[r²SCAN] Ba2Pt6GaGe in R-3m, neutral Ba vacancy, 30-atom cell, from the pure elements: defect formation energy = 4.17 eV